First-principles data

the gas-phase ion-pair formation e⁻ + V(OH)2 → V(OH)⁺ + OH⁻ + e⁻ by ωB97M-V//ωB97X-D3(BJ) (remark: not checked against measurements) => thermochemical onset at 0 K 10.16 eV
P21/c monoclinic phase of Hf₀.₅Zr₀.₅O₂ with Ga dopants at 12.5% of cation sites and charge-neutralizing O vacancies at 3.12% of sites, fully relaxed Hf₁₄Zr₁₄Ga₄O₆₂ supercell, one special quasi-random structure by DFT-r2SCAN (remark: not checked against measurements) => min(apc, bpc, cpc) 5.115 angstrom, intermediate pseudocubic lattice constant 5.156 angstrom, largest pseudocubic lattice parameter 5.307 angstrom
a free-standing (101) film of 6 cation layers cut from tetragonal (P42/nmc) HfO2, indexed on a 3.6 × 3.6 × 5.2 Å cell, 1×2 cell, bare, doped with 1 Si for Hf per 89 Å² cell, dopants in the outermost cation layer by one-shot HSE06 on r2SCAN+rVV10 orbitals and geometries (remark: the same calculation in r2SCAN+rVV10 missed its lab check; the doped film is only metastable) => ΔE_seg of Si from the film centre (favourable if < 0) -0.466 eV per Si
the aqueous cleavage of the Ti-O bond of TiF3-OTi(OH)3 (a cluster model of TiO2) by acid hydrolysis with H3O⁺, 3 further explicit waters, etchant at 1 mol/L, hydrolysis by ωB97M-V/SMD//B3LYP-D4 (remark: this method missed its lab check; the change with temperature is unreliable; probably too high, as the hydronium must stay beside the bond; the metal has fewer neighbors than in many solids, so may react far more easily than its film; the metal may hold too few waters; ωB97M-V's barriers on metals are below measured ones; forms with a further bridge, which can be much lower, were left out) => free energy of activation ΔG_act (80 °C, max. rise from reactants or any prior minimum) 56.7 kJ/mol, log₁₀(k_TST/s⁻¹) per bond (80 °C, [etchant] = 1 M) 4.5, free energy of activation ΔG_act (160 °C, max. rise from reactants or any prior minimum) 71.5 kJ/mol, log₁₀(k_TST/s⁻¹) per bond (160 °C, [etchant] = 1 M) 4.3
thermal ALD of Ir on Ir(111) from Ir(acac)3, then HCHO, doses: 10 Pa for 2 s then 100 Pa for 10 s, with 5 s purges, acac: acetylacetonate by a mean-field microkinetic model on RPBE//rev-vdW-DF2 (worse than guessing on published processes) (remark: this model missed its lab check; the model has no sink for the precursor's carbon, so any that stays limits growth; no growth of Ir; that may be false, as this functional puts deposition too far uphill) => net Ir GPC at 100 °C 0.00 atoms/nm², net Ir GPC at 200 °C 0.00 atoms/nm², net Ir GPC at 300 °C 0.00 atoms/nm², net Ir GPC at 400 °C 0.00 atoms/nm²
gas-phase reaction PH2(OEt) → PH3 + MeCHO by CCSD(T)//PBE0-D3(BJ) (remark: not checked against measurements) => ΔH‡ (298 K), one step 327.2 kJ/mol
amorphous TiN with one Ti atom replaced by Ge, arithmetic mean over sites by DFT-r2SCAN (remark: not checked against measurements; a learned potential made the glass; some hops don't start from their lowest state; sites were chosen for an easy hop of the host's atom) => migration energy for exchange with a neighbouring Ti vacancy 0.84 eV
gas-phase dissociative electron attachment e⁻ + MoMeF5 → MoF5 + CH3⁻ by CCSD(T)//ωB97X-D3(BJ) (remark: not checked against measurements; some of this molecule's thresholds have a large triples correction) => thermochemical onset at 0 K 1.03 eV
low-density a-InGaZnO₄ (ρ = 5.24 g/cm³), Zn atom (bonded to 4 O; 3.57 Å from the defect) at an O vacancy holding one H (charge +1; as H on metal; the missing O was bonded to 2 Ga and 1 Zn; nearest metals Ga at 1.9 Å, Zn at 2.7 Å, Ga at 3.1 Å, Zn at 3.2 Å and Ga at 3.3 Å) by HSE06 on r2SCAN geometries (remark: such values missed their lab check; a learned potential made the glass) => C_Q (e²qQ/h) of ⁶⁷Zn 23.7 MHz
HfO₂/N-incorporated SiO₂ on (001) silicon, O atom (bonded to 2 Si at 1.62 Å with an angle of 127°; 2.7 Å into the amorphous SiO2 from the SiO2/HfO2 interface nearest the channel's lower face) in a stack by DFT-HSE06 (remark: one small model of the interface) => oxygen partial atomic charge (IAO scheme, ground state) -0.90 e
monoclinic ZrO2 (P21/c), La on Zr's site, charge +2, spin 3/2, about C1 symmetry by PBEsol on HSE06 geometries (remark: a lower, rearranged state exists) => total net spin on lanthanum atoms 0.05 electrons, total net spin on oxygen atoms 3.05 electrons, total net spin on zirconium atoms -0.10 electrons
the reaction CH4* → CH3* + H* on Mo(110) by r2SCAN+rVV10//rev-vdW-DF2 (remark: not checked against measurements) => reaction energy with each species adsorbed separately -0.96 eV
SiF3 adsorbed on α-cristobalite SiO2(101) with 4.9 single silanols per nm², coverage 0.61 per nm², intact by HSE06-D3//r2SCAN+rVV10 (remark: the same calculation in r2SCAN+rVV10 missed its lab check; at best metastable, as a reacted form is lower in r2SCAN+rVV10) => adsorption energy (negative if bound) -0.50 eV
LaF3(0001), reaction La(NH3)* + 3 F* → La vacancy + LaF3(NH3)(g) at a top La atom (originally bonded to 9 F), 1.33 nm² cell by r2SCAN+rVV10 (remark: not checked against measurements) => etch product desorption energy 6.29 eV
bare Ru(0001), bis(ethylcyclopentadienyl)ruthenium adsorbed on a full inhibitor layer of hexafluoroacetylacetone (enol) (bound by Hhfac → C5HO2F6* + ½ H2; 2.5 per nm²), 1.57 nm² cell by rev-vdW-DF2//r2SCAN+rVV10 (remark: not checked against measurements) => molecular adsorption energy, E(surface + molecule) − E(surface) − E(molecule) -0.62 eV
Si(100)-(2×1) with every dimer capped by one OH and one H, the OH groups aligned on one side of the row, C atom (bonded to 3 H and Al; one of 2 alike) of intact adsorbed AlMe2Cl, coverage 0.85 × 10¹⁴ cm⁻² by r2SCAN on r2SCAN+rVV10 geometries => atoms-in-molecules (AIM) charge on C in the ground state -0.71 e, net Bader charge of the core-ionized carbon atom, core-hole charge included -1.39 e, adsorbate Bader electron gain in the core-hole state (overstates charge transfer) 0.08
gas-phase dissociation OsMe4 → OsMe3 + CH3 by CCSD(T)//ωB97X-D3(BJ) (remark: not checked against measurements) => bond dissociation energy at 0 K 2.97 eV
SiFI3 adsorbed on Ni-terminated δ-Ni2Si(100) (axes b < a < c) by rev-vdW-DF2 => d_min(I–Ni), adsorbate I to surface Ni 2.52 angstrom, F-Si bond length of the adsorbed species 1.61 angstrom, maximum Si-I bond length within the adsorbate 2.52 angstrom
otherwise clean GaAs(111)B-2×2, reaction CH3* → CH3(g) (desorption of a radical) at a surface As adatom, a neighbouring As bears nothing, 1.66 nm² cell by HSE06-D3(BJ)//r2SCAN+rVV10 (remark: not checked against measurements) => reaction energy for desorption 0.90 eV
Al₂CuMg (Cmcm, no. 63), at the r2SCAN equilibrium geometry, lattice constants ordered a < c < b by r2SCAN + Boltzmann transport with a constant mean free path (remark: not checked against measurements) => orbital MR (B ⊥ I, Bλ = 100 T nm, three-axis average) 1.9 %, orbital MR (B ⊥ I, Bλ = 1000 T nm, three-axis average) 36 %, orbital magnetoresistance with field parallel to current (average of three axes, B times mean free path = 100 T nm) 0.99 %, orbital magnetoresistance with field parallel to current (average of three axes, B times mean free path = 1000 T nm) 18 %
cubic BAs (F-43m), interstitial H, neutral, 1 unpaired electron, 1e20 defects/cm³ by r2SCAN + T-matrix and Boltzmann transport (remark: this method missed its lab check; leaves out scattering by the defect's spin or reorientation; rough, as an atom is too loosely held to be harmonic) => average rate of phonon scattering by defects at 1.5 THz 0.24 ns⁻¹, average rate of phonon scattering by defects at 2 THz 0.90 ns⁻¹, average rate of phonon scattering by defects at 3 THz 8.9 ns⁻¹, average rate of phonon scattering by defects at 4 THz 88 ns⁻¹, average rate of phonon scattering by defects at 6 THz 39 ns⁻¹, average rate of phonon scattering by defects at 8 THz 27 ns⁻¹
perovskite (SrTiO₃)_4 cell with Mg occupying 1 and Nb occupying 2 of the Ti positions, lowest-energy configuration found, zero stress, space group P1, pseudocubic axes a ≤ b ≤ c, single-domain response at 0 K and constant strain by DFT (LDA) (remark: the same calculation in r2SCAN+rVV10 missed its lab check; functionals disagree on how polar it is; the cell is polar, so this may be a frozen ferroelectric's response; omits the quantum motion that keeps real SrTiO3 non-polar) => smallest principal component of the static permittivity tensor 208, middle principal value of the diagonalised static permittivity tensor 223, largest eigenvalue of the static dielectric tensor 357
the gas-phase protolysis CuCl + (CH3)3CNH2 → Cu((CH3)3CNH) + HCl by collision-limit rate theory on ωB97M-V//ωB97X-D3(BJ) (remark: this method missed its lab check on rates; no saddle was found, and the real rate may be far lower; the pair may be trapped as a complex) => log10 of an upper limit on the rate constant (cm³ molecule⁻¹ s⁻¹) at 100 °C in the high-pressure limit -29.3, log10 of an upper limit on the rate constant (cm³ molecule⁻¹ s⁻¹) at 200 °C in the high-pressure limit -25.1, log10 of an upper limit on the rate constant (cm³ molecule⁻¹ s⁻¹) at 300 °C in the high-pressure limit -22.4, log10 of an upper limit on the rate constant (cm³ molecule⁻¹ s⁻¹) at 400 °C in the high-pressure limit -20.4
perovskite BaTiO3 with 1 Ti vacancy and 2 O vacancies in 8 formula units, lowest arrangement found, stress-free, space group Cm, pseudocubic axes a ≤ b ≤ c, single domain at 0 K and fixed strain by DFT (LDA) (remark: the same calculation in r2SCAN+rVV10 missed its lab check; the cell is polar, so this may be a frozen ferroelectric's response) => average static dielectric constant 93.1, εa(0) 105, total (electronic + ionic) dielectric constant along b 105, static dielectric constant along c 69.8